Calculated properties

When B2CS (space group No. 122) is calculated with r2SCAN, the elastic constant (C11) is 474 GPa, the elastic constant (C12) is 72.1 GPa, the elastic constant (C13) is 98.2 GPa, the elastic constant (C33) is 494 GPa, the elastic constant (C44) is 251 GPa and the elastic constant (C66) is 237 GPa.
When Sc4MgAg3 (space group No. 47) is calculated with r2SCAN, the elastic constant (C44) is 17.7 GPa, the elastic constant (C55) is 49.6 GPa and the elastic constant (C66) is 52.7 GPa.
We ran r2SCAN on ordered Ge0.75Si0.25O2 (space group No. 154) and found that its elastic constant (C11) is 67.7 GPa, its elastic constant (C12) is 22.5 GPa, its elastic constant (C13) is 25.0 GPa, its elastic constant (C33) is 113 GPa, its elastic constant (C44) is 40.3 GPa and its elastic constant (C14) is -3.0 GPa.
We ran r2SCAN on MoPt9Cu2 (space group No. 123) and found that its elastic constant (C11) is 347 GPa, its elastic constant (C12) is 213 GPa, its elastic constant (C13) is 214 GPa, its elastic constant (C33) is 345 GPa, its elastic constant (C44) is 109 GPa and its elastic constant (C66) is 116 GPa.
We ran r2SCAN on MoRhIr4 (space group No. 65) and found that its elastic constant (C11) is 565 GPa, its elastic constant (C12) is 255 GPa, its elastic constant (C13) is 237 GPa, its elastic constant (C22) is 551 GPa, its elastic constant (C23) is 235 GPa and its elastic constant (C33) is 562 GPa.
When Sc2Ir3PtSi4 (space group No. 115) is calculated with r2SCAN, the elastic constant (C11) is 261 GPa, the elastic constant (C12) is 146 GPa, the elastic constant (C13) is 166 GPa, the elastic constant (C33) is 301 GPa, the elastic constant (C44) is 59.7 GPa and the elastic constant (C66) is 84.2 GPa.
When HfTi2Nb (space group No. 123) is calculated with r2SCAN, the elastic constant (C11) is 171 GPa, the elastic constant (C12) is 82.4 GPa, the elastic constant (C13) is 93.6 GPa, the elastic constant (C33) is 153 GPa, the elastic constant (C44) is 37.9 GPa and the elastic constant (C66) is 45.4 GPa.
When K2LiGaAs2 (space group No. 64) is calculated with r2SCAN, the elastic constant (C44) is 14.9 GPa, the elastic constant (C55) is 29.2 GPa and the elastic constant (C66) is 14.3 GPa.